crystal & case & method & remark & mixing energy relative to isostructural HfSe$_{2}$ and HfTe$_{2}$ sheets [meV per atom] \\
\hline
HfTeSe & sheet & PBE & doubtful: the cell and its end members may not have kept one structure & 7.973 \\
Hf4Te3Se5 & sheet & PBE & doubtful: the cell and its end members may not have kept one structure & 6.735 \\
ordered HfTe$_{1.75}$Se$_{0.25}$ & ultrathin sheet & HSE06 & doubtful: it includes the strain energy of another functional's geometry & -0.864 \\